Computed values

formula  case  functional  remark  result
amorphous In-Zn oxide (In:Zn = 1:2)  O atom (bonded to 1 In and 3 Zn at 1.95 to 2.09 Å), defect-free, quenched sample 4  HSE06 on r2SCAN geometries  such values missed their lab check; a learned potential made the glass  ¹⁷O quadrupole coupling C_Q (eQV_zz/h) 1.11 MHz
amorphous Ga₂O₃  O atom (bonded to 3 Ga at 1.80 to 1.89 Å), melt-quench model no. 7, without defects  HSE06 on r2SCAN geometries  such values missed their lab check; a learned potential made the glass  ¹⁷O quadrupole coupling C_Q (eQV_zz/h) 6.93 MHz
amorphous gallium-zinc oxide (1:5 Ga:Zn)  O atom (bonded to 3 Zn; 3.97 Å from the defect) at an O vacancy holding two H (charge +2; as one H on metal and a hydroxyl; the missing O was bonded to 2 Ga and 1 Zn; nearest metals Ga at 1.7 Å, Zn at 2.0 Å, Ga at 2.9 Å, Zn at 3.0 Å and Ga at 3.3 Å)  LAK on r2SCAN geometries  such values missed their lab check; a learned potential made the glass  ¹⁷O quadrupole coupling C_Q (eQV_zz/h) 4.41 MHz
amorphous mixed oxide of indium, gallium and zinc in the atomic proportions 5:1:6  O atom (bonded to 3 In at 2.09 to 2.23 Å), melt-quench model no. 6, without defects  HSE06 on r2SCAN geometries  such values missed their lab check; a learned potential made the glass  ¹⁷O quadrupole coupling C_Q (eQV_zz/h) 4.88 MHz
amorphous mixed oxide of indium, gallium and zinc in the atomic proportions 3:1:2  O atom (bonded to 2 In, 1 Ga and 1 Zn; 3.22 Å from the defect) at an O vacancy (charge 0; the missing O was bonded to 3 In; nearest metals In at 1.9 Å, In at 1.9 Å, In at 2.3 Å, Zn at 3.5 Å and Zn at 3.5 Å)  LAK on r2SCAN geometries  such values missed their lab check; a learned potential made the glass; the sign means little, as η is near 1  ¹⁷O quadrupole coupling C_Q (eQV_zz/h) 1.71 MHz
amorphous indium-gallium oxide (1:5 In:Ga)  O atom (bonded to 1 In and 2 Ga; 2.67 Å from the defect) (the higher in coupling of 2 such) at interstitial H (charge +1; as a hydroxyl; nearest metals Ga at 2.4 Å, Ga at 2.5 Å, In at 2.5 Å, Ga at 2.7 Å and Ga at 3.3 Å)  r²SCAN  such values missed their lab check; a learned potential made the glass  ¹⁷O quadrupole coupling C_Q (eQV_zz/h) 6.61 MHz; quadrupolar asymmetry parameter ηQ 0.29
amorphous mixed oxide of indium, gallium and zinc in the atomic proportions 3:1:1  O atom (bonded to 2 In and 1 Zn at 1.93 to 2.09 Å), melt-quench model no. 8, without defects  HSE06 on r2SCAN geometries  such values missed their lab check; a learned potential made the glass  ¹⁷O quadrupole coupling C_Q (eQV_zz/h) 4.11 MHz
amorphous mixed oxide of indium, gallium and zinc in the atomic proportions 1:3:2  O atom (bonded to 2 Ga and 1 Zn; 4.00 Å from the defect) at an O vacancy with one H 2.6 Å away (charge -1; as H on metal; the missing O was bonded to 1 Ga and 3 Zn; the metals nearest to the vacant site are Ga at 1.5 Å, Zn at 1.7 Å, Zn at 1.8 Å, Zn at 3.0 Å and Ga at 3.3 Å)  LAK on r2SCAN geometries  such values missed their lab check; a learned potential made the glass; metals trap two of the electrons, and in HSE06 such forms are almost never as stable as charge +1  ¹⁷O quadrupole coupling C_Q (eQV_zz/h) 5.45 MHz
amorphous mixed oxide of indium, gallium and zinc in the atomic proportions 2:1:2  O atom (bonded to 3 In and 1 Ga; 2.88 Å from the defect) at interstitial H (charge -1; as a hydroxyl; nearest metals In at 2.6 Å, Zn at 2.6 Å, Zn at 2.6 Å, In at 2.7 Å and In at 2.8 Å)  LAK on r2SCAN geometries  such values missed their lab check; a learned potential made the glass; it may ionize in a larger cell; metals trap two of the electrons, and in HSE06 such forms are almost never as stable as charge +1  ¹⁷O quadrupole coupling C_Q (eQV_zz/h) 1.43 MHz
amorphous gallium-zinc oxide (5:1 Ga:Zn)  O atom (bonded to 3 Ga; 3.45 Å from the defect) at an O vacancy with two H 2.7 and 4.2 Å away (charge +2; as one H on metal and a hydroxyl; the missing O was bonded to 3 Ga; the metals nearest to the vacant site are Ga at 2.0 Å, Ga at 2.1 Å, Ga at 2.4 Å, Ga at 2.8 Å and Ga at 3.4 Å)  LAK on r2SCAN geometries  such values missed their lab check; a learned potential made the glass  ¹⁷O quadrupole coupling C_Q (eQV_zz/h) 5.37 MHz
amorphous mixed oxide of indium, gallium and zinc in the atomic proportions 2:1:1  O atom (of a hydroxyl; neighbours Ga at 2.12 Å (which has 5 O), In at 2.15 Å (5 O), In at 2.27 Å (6 O); H at 0.975 Å; 0.97 Å from the defect) at interstitial H (charge -1; as a hydroxyl; nearest metals In at 2.4 Å, Ga at 2.5 Å, In at 2.8 Å, In at 2.8 Å and In at 3.2 Å)  HSE06 on r2SCAN geometries  such values missed their lab check; a learned potential made the glass; it may ionize in a larger cell; metals trap two of the electrons, and in HSE06 such forms are almost never as stable as charge +1; includes a lasting rearrangement of the glass  ¹⁷O quadrupole coupling C_Q (eQV_zz/h) -5.07 MHz; quadrupolar asymmetry parameter ηQ 0.26
amorphous In-Ga oxide (In:Ga = 2:1)  O atom (bonded to 2 In and 1 Ga at 1.87 to 2.15 Å), defect-free, quenched sample 3  HSE06 on r2SCAN geometries  such values missed their lab check; a learned potential made the glass  ¹⁷O quadrupole coupling C_Q (eQV_zz/h) 4.97 MHz